{"compound": "MgAl2O4 in the amorphous state", "system": "reaction Al-O + HF → Al-F + H-O of one molecule with one Al-O bond, single bond site chosen for a low-lying transition state (Al–O, 1.76 Å), Al attacked with 4 O bonded, O leaving with 2 Al and 1 Mg bonded at 109° and 151° to the bond, in the final (product) state", "method": "r2SCAN+rVV10", "remark": "a learned potential made the glass; other bonds change too; the attacked bond doesn't fully break", "interatomic distance from the attacked Al center to the leaving-group O [Å]": 1.95, "internuclear distance r between the attacked aluminum and the fluorine of the attacking molecule [Å]": 1.79, "F(molecule)–H(transferred) distance [Å]": 3.39, "d(O_leaving–H_transferred) [Å]": 1.02}
{"compound": "HfAl2O5 in the amorphous state", "system": "reaction Al-O + HCl → Al-Cl + H-O of one molecule with one Al-O bond, single bond site chosen for a low-lying transition state (Al–O, 1.99 Å), Al attacked with 5 O bonded, O leaving with 2 Al and 1 Hf bonded at 86° and 130° to the bond, in the final (product) state", "method": "r2SCAN+rVV10", "remark": "a learned potential made the glass; other bonds change too; the molecule falls apart with no barrier", "interatomic distance from the attacked Al center to the leaving-group O [Å]": 3.33, "internuclear distance r between the attacked aluminum and the chlorine of the attacking molecule [Å]": 2.75, "Cl(molecule)–H(transferred) distance [Å]": 3.72, "d(O_leaving–H_transferred) [Å]": 1.01}